DFT results

- Cu3Au-type Nb3Si: DFT (PBEsol) E_form -0.3 eV atom⁻¹
- ZnGe2SnO5 [P3m1]: SevenNet-0 (machine-learned potential) (remark: doubtful: it includes the strain energy of another functional's geometry) E_form -1.2 eV atom⁻¹